When a regular Si-Si bond with added H and OH near the interface of SiO2 on Si0.5Ge0.5(001) strained to Si (1.6 Å into the Si0.5Ge0.5 from interface 1) is calculated with HSE (remark: one site in one model; one charge is only metastable; a lower structure may be missing; its depth differs with its charge; this method missed its lab check), the thermodynamic charge transition level ε(+2/0) referenced to the Si0.5Ge0.5 valence band maximum is -0.54 eV.